Pt2PdNiSi4 (space group No. 6), -0.5% biaxial strain in the (010) plane / PET-OMat-S (machine-learned potential) / strain energy Es: 0.384 meV/atom / mean biaxial stress (tension positive): -0.838 GPa